Computed values

According to DFT-PBEsol, the V_Al⁰ defect in In₂GaAlO₆ (space group No. 146) (40-atom cell) has a total spin magnetic moment of the cell of 3 μB and a maximum local spin moment of 0.283 μB.
According to DFT-PBE, the V_N⁰ defect (site 4 of 8) in ordered Ge₂.₅Sn₀.₅N₄ (space group No. 6) (28-atom cell) (remark: doubtful) has a total spin magnetic moment of the cell of 0.138 μB and a maximum local spin moment of 0.009 μB.